First-principles data

Calculations on Y2SSe2 (space group C2/m) with PET-MAD-S 1.6 (machine-learned potential) yield a mean atomic volume of 27.7 A^3/atom.
With SevenNet-0 (machine-learned potential), we obtain for CrNi2S4 (space group P-1) (remark: not the ground state) a mean atomic volume of 15.0 A^3/atom.